First-principles data

formula & system & functional & remark & result \\
\hline
amorphous Ga2O3 & O atom (bonded to 3 Ga; 3.69 Å from the defect) at an O vacancy holding two H (charge 0; as two H on metals; the missing O was bonded to 3 Ga; nearest metals Ga at 1.6 Å, Ga at 2.0 Å, Ga at 2.1 Å, Ga at 3.0 Å and Ga at 3.6 Å) & HSE06 on r2SCAN geometries & such values missed their lab check; a learned potential made the glass & ¹⁷O QCC (C_Q) 4.11 MHz \\
amorphous In-Ga oxide (In:Ga = 2:1) & O atom (bonded to 2 In and 2 Ga; 3.97 Å from the defect) at an O vacancy (charge 0; the missing O was bonded to 1 In and 2 Ga; nearest metals Ga at 1.5 Å, In at 2.1 Å, Ga at 2.1 Å, In at 3.0 Å and In at 3.5 Å) & LAK on r2SCAN geometries & such values missed their lab check; a learned potential made the glass; the sign means little, as η is near 1 & ¹⁷O QCC (C_Q) 1.59 MHz \\
amorphous indium gallium zinc oxide with an atomic ratio of In:Ga:Zn = 2:1:3 & O atom (bonded to 1 In and 3 Zn; 2.93 Å from the defect) at an O vacancy (charge 0; the missing O was bonded to 3 In and 1 Zn; nearest metals In at 1.9 Å, Zn at 2.3 Å, In at 2.4 Å, In at 2.5 Å and Zn at 2.8 Å) & r2SCAN & such values missed their lab check; a learned potential made the glass; it may ionize in a larger cell; the sign means little, as η is near 1 & ¹⁷O QCC (C_Q) 2.62 MHz; electric field gradient asymmetry parameter 0.99 \\
amorphous Ga-Zn oxide (Ga:Zn = 2:1) & O atom (bonded to 2 Ga and 1 Zn at 1.83 to 2.01 Å) (the lower in coupling of 2 such), defect-free, quenched sample 8 & r2SCAN & such values missed their lab check; a learned potential made the glass & ¹⁷O QCC (C_Q) 5.00 MHz; electric field gradient asymmetry parameter 0.89 \\
amorphous indium gallium oxide with an atomic In:Ga ratio of 1:2 & O atom (bonded to 1 In and 2 Ga; 1.59 Å from the defect) at interstitial H (charge -1; as a hydroxyl; nearest metals Ga at 2.5 Å, Ga at 2.5 Å, Ga at 2.5 Å, Ga at 2.6 Å and In at 2.8 Å) & r2SCAN & such values missed their lab check; a learned potential made the glass; metals trap two of the electrons, and in HSE06 such forms are almost never as stable as charge +1; includes a lasting rearrangement of the glass & ¹⁷O QCC (C_Q) -4.23 MHz; electric field gradient asymmetry parameter 0.89 \\
amorphous indium zinc oxide with an atomic In:Zn ratio of 1:3 & O atom (bonded to 1 In and 3 Zn; 3.92 Å from the defect) at an O vacancy holding one H (charge -1; as H on metal; the missing O was bonded to 1 In and 3 Zn; nearest metals Zn at 1.3 Å, In at 2.0 Å, Zn at 2.1 Å, Zn at 2.3 Å and Zn at 3.1 Å) & r2SCAN & such values missed their lab check; a learned potential made the glass; it may ionize in a larger cell; metals trap two of the electrons, and in HSE06 such forms are almost never as stable as charge +1 & ¹⁷O QCC (C_Q) -2.33 MHz; electric field gradient asymmetry parameter 0.15 \\
amorphous In-Ga oxide (In:Ga = 1:5) & O atom (bonded to 1 In and 2 Ga; 3.18 Å from the defect) at an O vacancy (charge 0; the missing O was bonded to 1 In and 2 Ga; nearest metals Ga at 1.4 Å, In at 2.0 Å, Ga at 2.7 Å, Ga at 2.9 Å and Ga at 3.3 Å) & LAK on r2SCAN geometries & such values missed their lab check; a learned potential made the glass & ¹⁷O QCC (C_Q) 5.70 MHz \\
amorphous indium zinc oxide with an atomic In:Zn ratio of 2:1 & O atom (bonded to 3 In and 1 Zn; 3.35 Å from the defect) at an O vacancy (charge 0; the missing O was bonded to 3 In; nearest metals In at 1.7 Å, In at 2.1 Å, In at 3.4 Å, In at 3.6 Å and In at 3.8 Å) & r2SCAN & such values missed their lab check; a learned potential made the glass; it may ionize in a larger cell & ¹⁷O QCC (C_Q) -1.98 MHz; electric field gradient asymmetry parameter 0.84 \\